| crystal | functional | remark | result |
|---|---|---|---|
| rhombohedral Al2O3(01-12)/orthorhombic YAlO3(110) | r2SCAN+rVV10 | - | work of separation 2.30 J/m^2; closest atomic contact across the interface 1.77 Å; interface dipole Δ 1.04 eV |
| cubic Al(100)/hexagonal Tm(10-11), fit 3 | r2SCAN+rVV10 | - | work of separation 2.64 J/m^2; closest atomic contact across the interface 2.82 Å; work function of the film minus that of the substrate 0.971 eV |
| tetragonal CuAlS2(110)/cubic SrZrO3(110) | r2SCAN+rVV10 | - | work of separation 1.42 J/m^2; closest atomic contact across the interface 1.73 Å; interface dipole Δ 1.07 eV |
| orthorhombic TiGe2(010)/orthorhombic Ca2Ge(100) | r2SCAN+rVV10 | this method failed a lab check: work of separation | work of separation 1.55 J/m^2 |
| orthorhombic WP2(111)/monoclinic Ta2Se3(10-1), fit 2 | r2SCAN+rVV10 | - | work of separation 0.815 J/m^2; closest atomic contact across the interface 2.46 Å; work function of the film minus that of the substrate 0.0450 eV |
| P4/mmm TiAlN2(001) [rock salt (100)] on P4/mmm NbIr(101) | r2SCAN+rVV10 | - | work of separation 3.67 J/m^2; closest atomic contact across the interface 2.38 Å; work function of the film minus that of the substrate -2.79 eV |
| tetragonal AgAlTe2(101)/tetragonal SnO2(110) | r2SCAN+rVV10 | - | work of separation 1.31 J/m^2; closest atomic contact across the interface 1.84 Å; interface dipole Δ -0.308 eV |
| trigonal SrZn2As2(10-11)/cubic AlAs(110) | r2SCAN+rVV10 | - | work of separation 0.529 J/m^2; closest atomic contact across the interface 2.45 Å; interface dipole Δ -0.962 eV |
| cubic Na(111)/rhombohedral CaGa2As2(10-14), fit 2 | r2SCAN+rVV10 | this method failed a lab check: work of separation | work of separation 0.674 J/m^2 |
| cubic BaO(100)/cubic InP(100) | r2SCAN+rVV10 | - | work of separation 0.888 J/m^2; closest atomic contact across the interface 2.14 Å; interface dipole Δ -2.55 eV |
| rhombohedral Bi2Se3(0001)/cubic LiI(111) | r2SCAN+rVV10 | - | work of separation 0.319 J/m^2; closest atomic contact across the interface 2.59 Å; interface dipole Δ 0.117 eV |
| cubic RuTe2(110)/cubic BN(110) | r2SCAN+rVV10 | - | work of separation 0.451 J/m^2; closest atomic contact across the interface 2.37 Å; interface dipole Δ -0.344 eV |
| cubic Li(110)/orthorhombic Ni2Si(100), fit 2 | r2SCAN+rVV10 | - | work of separation 2.44 J/m^2; closest atomic contact across the interface 2.47 Å; work function of the film minus that of the substrate -1.38 eV |
| Pnma Ni2Si(001) on P63/mmc NiAs(10-10) | r2SCAN+rVV10 | - | work of separation 2.92 J/m^2; closest atomic contact across the interface 2.25 Å; work function of the film minus that of the substrate -0.548 eV |
| TiSi2(021) (Cmcm)/orthorhombic Sb2Se3(101) | r2SCAN+rVV10 | this method failed a lab check: work of separation | work of separation 1.01 J/m^2 |
| orthorhombic Fe3C(011)/cubic Cu(100), fit 2 | r2SCAN+rVV10 | - | work of separation 3.00 J/m^2; closest atomic contact across the interface 2.14 Å; work function of the film minus that of the substrate -0.592 eV |